Calculated properties

Compound & Case & Theory & Remark & log10(R_Co(0001)/R_SiO2) for uptake at 250 °C & log10(R_Co(0001)/R_SiO2) for uptake at 350 °C \\
\hline
bare cobalt(0001) versus amorphous SiO2, OH coverage 4.1 nm⁻² & initial uptake of (2,4-dimethylpentadienyl)(ethylcyclopentadienyl)ruthenium with no inhibitor, under 10 Pa of precursor & transition-state theory on rev-vdW-DF2//r2SCAN+rVV10 (no better than guessing on published processes) & this method missed its lab check on sticking probabilities; first steps on ideal surfaces, not a film's selectivity; one patch of a glass that a learned potential made; the slab has a lower form; this approach missed its lab check on selectivity; uptake on SiO2 is rough & 7.2 & 5.1 \\